We ran PET-OMAD-S (machine-learned potential) on tetragonal YRh₄CuGa₂ [P4/mmm, #123] and found that its elastic constant C44 is 76.03 GPa, its Poisson's ratio (Hill average) is 0.333, its longitudinal speed of sound in a polycrystal is 5.060 km/s, its transverse speed of sound in a polycrystal is 2.535 km/s and its elastic Debye temperature is 347.7 K.
When tetragonal La₃Zn₂Al [P4/mmm, #123] is calculated with SevenNet-l3i5 (machine-learned potential), the elastic constant C44 is 30.17 GPa, the Poisson's ratio (Hill average) is 0.347, the longitudinal speed of sound in a polycrystal is 3.402 km/s, the transverse speed of sound in a polycrystal is 1.646 km/s and the elastic Debye temperature is 183.9 K.
We ran DFT-r2SCAN on rhombohedral ordered Sn₀.₇Si₀.₃ [R3m, #160] and found that its elastic constant C44 is 28.58 GPa, its Poisson's ratio (Hill average) is 0.249, its Vickers hardness (empirical estimate) is 4.776 GPa, its longitudinal speed of sound in a polycrystal is 4.345 km/s, its transverse speed of sound in a polycrystal is 2.513 km/s and its elastic Debye temperature is 266.3 K.
We ran PET-OMAD-S (machine-learned potential) on tetragonal AgGa₃As₂Se₂ [P4̄m2, #115] and found that its elastic constant C44 is 34.41 GPa, its Poisson's ratio (Hill average) is 0.301, its longitudinal speed of sound in a polycrystal is 4.211 km/s, its transverse speed of sound in a polycrystal is 2.245 km/s and its elastic Debye temperature is 260.6 K.
When Hg3Zn3S2Te4 [P3m1] is calculated with MACE-MPA-0 (machine-learned potential), the elastic constant C44 is 14.12 GPa, the Poisson's ratio (Hill average) is 0.344, the longitudinal speed of sound in a polycrystal is 3.106 km/s, the transverse speed of sound in a polycrystal is 1.514 km/s and the elastic Debye temperature is 162.8 K.
When tetragonal ordered Mg₀.₃₇₅Cd₀.₃₇₅Zn₀.₂₅O [P4mm, #99] is calculated with MACE-MPA-0 (machine-learned potential), the elastic constant C44 is 58.52 GPa, the Poisson's ratio (Hill average) is 0.323, the longitudinal speed of sound in a polycrystal is 5.874 km/s, the transverse speed of sound in a polycrystal is 3.003 km/s and the elastic Debye temperature is 444.2 K.
When Cd5MgS4Se2 [P-3m1] is calculated with PET-OMAD-S (machine-learned potential), the elastic constant C44 is 38.31 GPa, the Poisson's ratio (Hill average) is 0.295, the longitudinal speed of sound in a polycrystal is 4.486 km/s, the transverse speed of sound in a polycrystal is 2.419 km/s and the elastic Debye temperature is 295.1 K.
We ran DFT-PBEsol on trigonal ordered HgS₀.₇₅Se₀.₂₅ [P3m1, #156] and found that its elastic constant C44 is 12.82 GPa, its Poisson's ratio (Hill average) is 0.378, its longitudinal speed of sound in a polycrystal is 3.178 km/s, its transverse speed of sound in a polycrystal is 1.410 km/s and its elastic Debye temperature is 159.1 K.
When rhombohedral Mo₂Ru₄CuAl [R3̄m, #166] is calculated with MACE-MPA-0 (machine-learned potential), the elastic constant C44 is 61.53 GPa, the Poisson's ratio (Hill average) is 0.383, the longitudinal speed of sound in a polycrystal is 6.105 km/s, the transverse speed of sound in a polycrystal is 2.663 km/s and the elastic Debye temperature is 370.8 K.
When trigonal ordered Rb₀.₅K₀.₅CdAs [P3̄m1, #164] is calculated with DFT-PBEsol, the elastic constant C44 is 12.60 GPa, the Poisson's ratio (Hill average) is 0.240, the longitudinal speed of sound in a polycrystal is 3.393 km/s, the transverse speed of sound in a polycrystal is 1.984 km/s and the elastic Debye temperature is 209.8 K.
When tetragonal LiCaP [P4/nmm, #129] is calculated with PET-MAD-S 1.6 (machine-learned potential), the elastic constant C44 is 45.59 GPa, the Poisson's ratio (Hill average) is 0.202, the longitudinal speed of sound in a polycrystal is 6.628 km/s, the transverse speed of sound in a polycrystal is 4.050 km/s and the elastic Debye temperature is 497.1 K.
We ran PET-MAD-S 1.6 (machine-learned potential) on tetragonal HfScCu [I4mm, #107] and found that its elastic constant C44 is 58.06 GPa, its Poisson's ratio (Hill average) is 0.296, its longitudinal speed of sound in a polycrystal is 4.026 km/s, its transverse speed of sound in a polycrystal is 2.168 km/s and its elastic Debye temperature is 270.6 K.